DFT results

Compound; Case; Method; Remark; Ground-state partial charge on Hf from Bader analysis [e]; Bader charge of Hf with the core hole (hole charge included) [e]; Bader electrons gained by the adsorbate upon core-hole creation (overestimates the charge transfer)
surface-hydroxylated m-HfO2(-111) (2.3 OH_t and 2.3 OH_br per nm²); Hf atom (bonded to 4 N, and to O of the surface) of intact adsorbed Hf(NEt2)4, θ = 0.57 nm⁻²; r2SCAN on r2SCAN+rVV10 geometries; at best metastable, as a reacted form is lower; 2.41; 2.40; 0.17